Calculations on Nb2MoCo (P4/mmm, no. 123) with PBEsol+SOC yield a net magnetization of 0.2 μ_B/atom.